First-principles data

PBEsol predicts that YAlO3 in No. 74 (+1.5% uniaxial strain parallel to [001]) has an average electron effective mass of 0.80 m_e.